First-principles data

Crystal, Symmetry, System, Functional, Remark, Result
indium chloride In5Cl9, No. 167, pressure: 1.5 GPa, DFT-PBEsol, doubtful, hole eff. mass (directional harmonic avg.) 2.542 m_e
Ba3Ga3Si2VO14, No. 150, -, SevenNet-0 (machine-learned potential), -, elastic constant C44 49.21 GPa; Poisson's ratio (Hill) 0.308; isotropic aggregate V_P 5.544 km s⁻¹; polycrystalline transverse sound velocity 2.919 km s⁻¹; Debye temperature (elastic) 399.9 K
platinum palladium nickel germanide PtPdNi2Ge4, No. 6, +0.75% equibiaxial strain in (001), BLYP, -, DOS near E_F (about ±0.2 eV) 0.305 states/eV per atom
platinum nickel silicide Pt3NiSi4, No. 36, -, PW91, -, DOS near E_F (about ±0.4 eV) 0.258 states/eV per atom
iridium platinum silicide IrPtSi2, No. 26, -, DFT-r2SCAN, -, DOS near E_F (about ±0.2 eV) 0.135 states/eV per atom
NiPt, Pm-3m, on the lattice of NiAl, PET-OMat-S (machine-learned potential), -, elastic constant C11 281.9 GPa; elastic constant C12 370.9 GPa; elastic constant C44 204.6 GPa
ordered AlAs0.5Sb0.5, No. 156, -, PET-OMat-S+D3(BJ) (machine-learned potential), without LO-TO splitting, highest-frequency Γ mode without LO–TO splitting 359 cm-1
strontium lead tin oxide Sr2PbSnO6, No. 87, -, DFT-r2SCAN, -, calculated density 7.050 g/cm³; average nearest-neighbor distance 2.177 angstrom; lattice parameter a 5.769 angstrom; unit-cell edge length c 8.452 angstrom; average of the 6 shortest interatomic distances from the Pb site 2.157 angstrom